r2SCAN+rVV10 run on In₂LiNaTe₄ (No. 166) finished: shear modulus = 23 GPa, Young's modulus = 56 GPa
r2SCAN run on BeS (Cc) finished: shear modulus = 56 GPa, Young's modulus = 136 GPa
r2SCAN+rVV10 run on thallium trichloride (No. 58) finished: shear modulus = 11 GPa, Young's modulus = 30 GPa
r2SCAN run on La₃Si₆N₁₁ (No. 100) finished: shear modulus = 104 GPa, Young's modulus = 258 GPa